Simulation summary

| Formula | System | Method | Remark | Average back-bond ICOHP to Pd before surface modification (bonds that stay intact, surface Pd that receives 1 added H) [eV] | Bond-averaged ICOHP for intact back bonds from surface Pd with 1 added H to neighboring Pd, after modification [eV] |
|---|---|---|---|---|---|
| H-adsorbed Pd(111) (θ = 3.8 H/nm², initially adsorbate-free surface) | 0.79 nm^2 surface supercell | r2SCAN+rVV10 | from a provisional projection; its electronic state is in doubt; r2SCAN+rVV10's magnetism here may be an artefact | -0.91 | -0.83 |